Calculated properties

amorphous HfO₂ with 6.7 OH per 100 Å² of surface, reaction [C4H9S]* + HfCp(NMe2)3 → NMe2* + [C4H9S]Hf(C5H5)(NMe2)2 (HfCp(NMe2)3 = (cyclopentadienyl)tris(dimethylamido)hafnium) at a full inhibitor layer of butanethiol (bound by BuSH + OH* → C4H9S* + H2O; 3.3 per nm²), 1.19 nm² cell, gas at 10 Pa by transition-state theory on optB88-vdW//r2SCAN+rVV10 (remark: not checked against measurements; from a constrained structure, not a true saddle; one patch of a glass that a learned potential made; with estimated vibrations) -> Arrhenius activation energy of the surface reaction starting from the adsorbed state at 250 °C 1.40 eV, log10(k/s⁻¹) from the adsorbed state at 250 °C -1.8, common logarithm of the rate coefficient for the reverse process (per second) at 250 °C 4.1, log10 of the reaction probability per impingement at T = 250 °C -11.5
amorphous Ga2O3, Ga atom (bonded to 5 O; 2.51 Å from the defect) at interstitial H (charge +1; as a hydroxyl; nearest metals Ga at 2.4 Å, Ga at 2.5 Å, Ga at 2.7 Å, Ga at 3.1 Å and Ga at 3.3 Å) by r2SCAN (remark: not checked against measurements; a learned potential made the glass; includes a lasting rearrangement of the glass; without the cell's charged background, about 0.2 eV higher per unit of positive charge; with the core hole its sign may differ) -> Ga 1s BE shift (initial state only) vs. mean Ga BE of the defect-free film 0.29 eV, Ga 1s BE shift (initial state only, same atom, defective minus pristine) 0.21 eV
the gas-phase ion-pair formation e⁻ + GaH2Cl → GaHCl⁺ + H⁻ + e⁻ by B2GP-PLYP-D3(BJ)//ωB97X-D3(BJ) (remark: not checked against measurements) -> 0 K thermochemical limit for the reaction 10.24 eV
H/Si(100)-(2×1) (1 ML, one H per dimer atom), Cl atom (in Cl3Zr; bonded to Zr; one of 3 alike) of the adsorbed product of the step Si-H* + ZrCl4 → Si-ZrCl3* + HCl, coverage 0.85 per nm² by r2SCAN ΔSCF on r2SCAN+rVV10 geometries (remark: not checked against measurements; the product may have lower forms) -> ΔBE(Cl 2p3/2) vs. Cl bonded to Zr in ZrCl₄(g) -1.82 eV, initial-state component of the Cl 2p3/2 binding energy shift with respect to Cl bound to Zr in gaseous ZrCl₄ -0.24 eV, Cl 2p3/2 final-state shift (screening part only) vs. Zr-bonded Cl in ZrCl₄(g) -1.58 eV
clean Mo(110), surface Mo atom (bonded to 10 Mo, and to Al of the adsorbate; 0.1 Å below the adsorbate-free surface's top heavy atom) beside intact adsorbed AlMe2(OiPr), coverage 0.89 per nm² by PBEsol ΔSCF on r2SCAN+rVV10 geometries (remark: its lab check passed, but had no case like this; at best metastable, as a reacted form is lower) -> Mo 3d5/2 binding energy (referenced to the Fermi level, calibrated to one measured line) 227.44 eV, Mo 3d5/2 core-level shift with respect to the substrate line -0.46 eV
perovskite modification of LaAlO₃, (110) film at +2% biaxial strain, space group C2/c, pseudocubic axes a ≤ b, single domain at 0 K and fixed strain by r2SCAN+rVV10 with PBEsol's Born charges and ε∞ (remark: not checked against measurements) -> large-signal out-of-plane permittivity over ±1 MV/cm 26.0, out-of-plane polarization change ΔP_⊥ under an applied field of 1 MV/cm 2.22 μC cm⁻², energy-storage density W at 1 MV/cm normal to the film 1.11 J/cm³
germanium, O_Ge center by r2SCAN with HSE06 band edges (remark: a further charge may be stable; this method missed its lab check) -> highest stable defect charge state 0.00 e
MgO [Fm-3m], B on Mg's site next to interstitial H, charge 0, C3v symmetry, local vibrational mode: the 2nd highest of 4, a bend or wag of H across its bond to B, 2-fold degenerate by r2SCAN -> fraction of the mode's kinetic energy localized on the defect's H atom 0.93
one Fe atom on suspended single-layer h-BN with a double vacancy by RPBE on r2SCAN+rVV10 geometries (remark: not checked against measurements; leaving the opening costs more) -> activation energy for penetration of the sheet from the site where it lands 0.24 eV
SiH* on Co/Si-terminated CoSi(100), 1.17 nm² cell by r2SCAN+rVV10//rev-vdW-DF2 (remark: not checked against measurements; at best metastable in rev-vdW-DF2; the slab's lower magnetic state isn't used) -> E_form per adsorbate (mean, 11.1 nm⁻², reference states SiH₄(g), H₂(g)) -0.63 eV
scandium-doped ZrO₂, antipolar orthorhombic phase (Pbca), 12.5% of cation sites doped, 3.12% of oxygen sites vacant as compensation, stress-free, one quasi-random Zr28Sc4O62 cell by r2SCAN+rVV10 -> average QTAIM atomic charge of Sc 2.12 e, average QTAIM atomic charge of Zr 2.68 e, average QTAIM atomic charge of O -1.35 e
fluorine substituting for oxygen in amorphous indium gallium zinc oxide (In:Ga:Zn = 3:1:2), at an O site originally bonded to Ga at 1.95 Å, In at 2.08 Å, In at 2.19 Å, In at 2.27 Å by HSE06 (remark: a learned potential made the glass; not checked against measurements; one site in one model) -> transition level ε(+1/−1) measured down from the CBM -0.23 eV
interstitial H in amorphous InGaZnO4 (cooled at 270 K/ps), 168-atom sample no. 3, Fermi level at the conduction band minimum, against ½H2 by HSE06 (relaxed in HSE06) (remark: a learned potential made the glass; not checked against measurements; includes a lasting rearrangement of the glass) -> minimum E_form over sites (q = -1, hydroxyl next to 2 trapped electrons) -0.08 eV
dicobalt hexacarbonyl tert-butylacetylene adsorbed on α-quartz SiO2(0001) with 9.7 geminal silanols per nm², coverage 0.70 per nm², intact by rev-vdW-DF2//r2SCAN+rVV10 (remark: the same calculation in r2SCAN+rVV10 missed its lab check) -> binding energy to the surface (negative if bound) -0.65 eV
gas-phase dissociative electron attachment e⁻ + Ta(NEt)H3 → Ta(NEt)H2⁻ + H by r2SCAN-D4//ωB97X-D3(BJ) (remark: not checked against measurements; a ground state's spin is unsure) -> 0 K thermochemical limit for the reaction 2.55 eV
germanium triphosphide [No. 166], r2SCAN structure by PBEsol -> ρλ along the a axis at constant λ 24.7 ×10⁻¹⁶ Ω m², resistivity–mean free path product for transport along c, constant-λ approximation 16.6 ×10⁻¹⁶ Ω m², product of bulk resistivity and electron mean free path ρ_0λ (constant λ, conductivity averaged over directions) 21.2 ×10⁻¹⁶ Ω m²
PH* → H* + P* on Co(0001) by harmonic transition-state theory on r2SCAN+rVV10//rev-vdW-DF2 (remark: the same calculation in rev-vdW-DF2 missed its lab check on barriers; the path may rise further; only an estimate, as no saddle converged) -> log10 of the forward rate coefficient in s⁻¹ at 200 °C 12.2, log10 of the forward rate coefficient in s⁻¹ at 300 °C 12.4, log10 of the forward rate coefficient in s⁻¹ at 400 °C 12.6, 300 °C reverse rate constant per site at unit coverages, log10(k/s⁻¹) 8.0
NiAl [Pm-3m], Rh on Ni's site, rich limits set by the pure elements or spontaneous vacancies, ignoring other compounds by RPBE on r2SCAN geometries (remark: not checked against measurements) -> solution energy of Rh under Ni-rich conditions, relative to bulk Rh -0.63 eV, solution energy of Rh under Al-rich conditions, relative to bulk Rh -1.67 eV
Pca2_1 HfO₂:Zr (75% of cation sites) with the dopants placed in successive adjacent cation planes perpendicular to the polar phase's c axis, stress-free, Zr24Hf8O64 cell by HSE06 -> orientationally averaged static dielectric constant, clamped cell 23.7, ε_11^S (static, a = long axis) 20.3, clamped static relative permittivity along b 25.7, clamped static relative permittivity along the polar axis c 25.0
CH2CHCH adsorbed on Si-terminated CoSi2(111) precovered with 16.1 Si per nm², 1.12 nm² cell by rev-vdW-DF2 -> minimum adsorbate–surface C–Si distance 1.88 Å, maximum C-H bond length within the adsorbate 1.11 Å, r_max(C–C), adsorbate-internal bonds 1.51 Å
N on O's site in a stack of monoclinic HfO₂(010) between TiN(001) electrodes with 3.7 more O per nm², 2.1 Å from the electrode's outer plane at interface 1, at a site bonded to 2 Hf + 1 Ti, 9.4×10¹³ per cm² by HSE06 (remark: one site in one model; not checked against measurements) -> formation energy at the metal gate Fermi level, chemical potentials from N₂ and O₂ molecules 3.23 eV
the gas-phase dissociative ionization e⁻ + SiCl(NCO) → SiCl + NCO⁺ + 2 e⁻ by CCSD(T)//ωB97X-D3(BJ) (remark: not checked against measurements) -> 0 K thermochemical limit for the reaction 16.40 eV
AuIn₂ [No. 225] by r2SCAN + spin-orbit coupling (remark: not checked against measurements) -> A_FS (sum of spin-up and spin-down) 26.5 Å⁻², ⟨v_F⟩ 12.2 ×10⁵ m/s, N(E_F) 0.334 states/(eV atom)
gaseous PtH, name: platinum monohydride by ωB97X-D3(BJ) -> zero-point vibrational energy 0.147 eV, harmonic vibrational frequency 2370 1/cm
C2/m β-Ga₂O₃ with 1.67% Sn substitution on the Ga sublattice (6.3×10²⁰ dopants/cm³), periodic array of neutral dopants, site beside 6 O, at the undoped r2SCAN lattice, a competing form, moved to the site beside 4 O, site symmetry m by r2SCAN (remark: not checked against measurements) -> energy relative to the preferred form with site symmetry m 0.86 eV, average Sn nearest-neighbor distance 1.963 Å, shortest distance from Sn to an atom in its first coordination shell 1.948 Å, longest first-neighbour distance around the tin atom 1.974 Å, Sn off-centering distance 0.05 Å
Si(110) surface with its remaining dangling bonds terminated by H, reaction SiH3CH3(g) → SiH2CH3* + H* (dissociative adsorption) at two bonded surface atoms (bare Ge and bare Ge), 1.25 nm² cell by transition-state theory on HSE06-D3(BJ)//r2SCAN+rVV10 (remark: r2SCAN+rVV10 missed its lab check on barriers) -> log10 of the rate coefficient in s⁻¹ for crossing the barrier out of the adsorbed state at 800 °C 8.6, log10 of the rate coefficient in s⁻¹ for crossing the barrier out of the adsorbed state at 1000 °C 9.1
amorphous TiO₂ with 4.1 OH per 100 Å² of surface, reaction O-[C4H12NSi]* + MoCl5 → O-MoCl4* + [C4H12NSi]Cl* at a full inhibitor layer of bis(dimethylamino)dimethylsilane (bound by SiMe2(NMe2)2 + H* → SiC4H12N* + C2H7N; 2.0 per nm²), less one molecule per cell,, 1.46 nm² cell, gas at 10 Pa by transition-state theory on HSE06-D3(BJ)//r2SCAN+rVV10 (remark: not checked against measurements; an unconfirmed saddle; one patch of a glass that a learned potential made; with estimated vibrations) -> log10(k/s⁻¹) from the adsorbed state at 400 °C 1.5
wurtzite-type GaN with gadolinium substituted on 8.33% of the cation sites, (0001) film at 0% biaxial strain, one quasi-random Ga44Gd4N48 cell, single domain by r2SCAN (remark: the same calculation in r2SCAN+rVV10 missed its lab check) -> effective thin-film piezoelectric coefficient d33,f (substrate-clamped, along the surface normal) 2.94 pm/V
ZrO₂:Ti (12.5 cat%) in the monoclinic P21/c phase, clamped to the polar phase's (001) plane at -2% biaxial strain, in its own lowest orientation, one quasi-random Zr28Ti4O64 cell by HSE06 on r2SCAN+rVV10 geometries (remark: not checked against measurements) -> calculated band-gap energy (counting any defect levels) 4.72 eV
monoclinic ZrO₂(-111), hydroxylated (4.5 bridging OH per nm²), reaction AcOH → OAc* + H* (by O-H scission; AcOH = acetic acid), 1.33 nm² cell by optB88-vdW//r2SCAN+rVV10 (remark: not checked against measurements) -> E(adsorbed products) − E(separated reactants) -1.35 eV
amorphous MoO3 with 4.1 OH per nm² (a model of molybdenum's native oxide), reaction MoCl5 → MoCl4* + Cl* at a full inhibitor layer of aniline (bound by aniline + OH* → C6H6N* + H2O; 2.7 per nm²), 1.46 nm² cell by HSE06-D3(BJ)//r2SCAN+rVV10 (remark: not checked against measurements; a structure isn't fully relaxed; from a constrained structure, not a true saddle; one patch of a glass that a learned potential made) -> ΔE‡ relative to the separated reactants -1.03 eV, activation energy from the adsorbed state 0.22 eV, TS energy on the inhibited surface relative to that on the uninhibited surface, each at its best site -0.61 eV
protolytic elimination of HCl from MoCl₄ + HI to form MoCl₃I in the gas phase by PBE0-D3(BJ)//ωB97X-D3(BJ) (remark: the same calculation in ωB97M-V missed its lab check on transition metals' reaction enthalpies) -> Δ_rH(298 K) -10.6 kJ mol⁻¹